- Al2GeSe (I-42d, tetragonal), +3% biaxial strain in the (001) plane, other dimensions held: DD-RSH-CAM calculated smallest valence-to-conduction band gap at the same k-point 1.849 eV
- InGeS3 (P-31m): DFT (LDA) cell volume per atom 21.3 Å^3/atom